Simulation summary

At the GGA-PBE level, Ge1 Se2 Sn1 in Pmc21, No. 26 (uniaxial strain ∥ [100]: +2%, transverse dimensions constant) shows a hole effective mass mh* harmonically averaged over directions of 0.388 mₑ.
At the GGA-PBE level, Ag4 Cu1 Ge2 Ni1 in Pmm2, No. 25 (constrained to the Ag4CuNiSn2 lattice) shows an avg. NN distance rNN of 2.760 Å and an average of the 12 shortest interatomic distances from the Ge site of 2.915 Å.